Computed values

compound, case, functional, result
gaseous RuCp2, name: bis(cyclopentadienyl)ruthenium, ωB97M-V without VV10//ωB97X-D3(BJ), dipole moment 0.00 D; mean electronic polarisability at zero frequency 19.5 Å3
pair of neutral In and W atoms in vacuum, "most stable electronic state found, plus sign indicates excess positive charge on the W side", scalar-relativistic r2SCAN, permanent dipole moment (PDM) at R = 0.4 Å -0.06 D; permanent dipole moment (PDM) at R = 0.45 Å 2.41 D; permanent dipole moment (PDM) at R = 0.5 Å 4.02 D; permanent dipole moment (PDM) at R = 0.6 Å 1.95 D; permanent dipole moment (PDM) at R = 0.7 Å 4.42 D; permanent dipole moment (PDM) at R = 0.8 Å 4.26 D
gaseous [Y(NHMe)3]2, -, PBE0-D3(BJ), dipole moment 0.03 D; highest occupied molecular orbital (HOMO) energy -5.70 eV; calculated H-L gap 5.03 eV; ZPE 833.1 kJ mol⁻¹; S°_298 747 J/(mol K); wavenumber of the strongest IR-active mode in the harmonic approximation 498 1/cm
gaseous HfCpF3, -, PBE0-D3(BJ), dipole moment 3.38 D; highest occupied molecular orbital (HOMO) energy -7.94 eV; calculated H-L gap 7.30 eV; ZPE 237.3 kJ mol⁻¹; S°_298 393 J/(mol K); wavenumber of the strongest IR-active mode in the harmonic approximation 620 1/cm
gaseous W(C5H4tBu)2H2, "from the crystal with space group P-1, 2 formula units per primitive cell, hypothetical packing copied from the Mo analogue", rev-vdW-DF2, dipole moment 0.96 D; ⟨W–C⟩ 2.298 Å
gaseous Ta(SiH3)(CH3)2Cl2, -, ωB97X-D3(BJ), dipole moment 2.18 D
gaseous AsH2(NiPr2), -, PBE0-D3(BJ), dipole moment 1.03 D; highest occupied molecular orbital (HOMO) energy -6.12 eV; calculated H-L gap 5.83 eV; ZPE 553.5 kJ mol⁻¹; S°_298 436 J/(mol K); wavenumber of the strongest IR-active mode in the harmonic approximation 2079 1/cm
gaseous ScCp2I, -, ωB97X-D3(BJ), dipole moment 4.42 D